r²SCAN gives the Fe-Co compound Fe3Co (space group No. 65) a C44 of 132 GPa, a C55 of 131 GPa and a C66 of 125 GPa.

r²SCAN gives Sr2Ni2Ge (strontium nickel germanide) (space group No. 15) a width of the hyperbolic frequency range of 0.00 eV and a mean imaginary part of the interband dielectric function from 800 to 2500 nm of 27.

r²SCAN predicts that Co3Ge4 (cobalt germanide) (space group No. 12) has an enthalpy of formation of -0.01 eV atom⁻¹.

r²SCAN predicts that the Mg-Ag-In compound MgAgIn (space group No. 187) has a density of states at the Fermi energy of 0.28 per eV per atom.